DFT results

Task: estimate the r2SCAN + spin-orbit coupling result for Br6KLiTh (P-31c).
Answer: r²SCAN bandgap including SOC 4.33 eV

Task: estimate the r2SCAN + spin-orbit coupling result for F6KPb2Rb (Amm2).
Answer: r²SCAN bandgap including SOC 3.67 eV

Task: estimate the r2SCAN + spin-orbit coupling result for CdP4Si2Zn (I-4).
Answer: r²SCAN bandgap including SOC 1.71 eV

Task: estimate the r2SCAN + spin-orbit coupling result for Bi2O6ScY (R3).
Answer: r²SCAN bandgap including SOC 3.08 eV

Q: What does r2SCAN + spin-orbit coupling give for C16H15NOS (Cc)?
A: The r²SCAN bandgap including SOC is 3.81 eV.

Q: What does r2SCAN + spin-orbit coupling give for goosecreekite (CaAl2Si6O16·5H2O)?
A: The r²SCAN bandgap including SOC is 5.91 eV.

Task: estimate the r2SCAN + spin-orbit coupling result for CdGa2Br6 (C2/c).
Answer: r²SCAN bandgap including SOC 2.99 eV

Task: estimate the r2SCAN + spin-orbit coupling result for I2PbY2 (R-3m).
Answer: r²SCAN bandgap including SOC 0.00 eV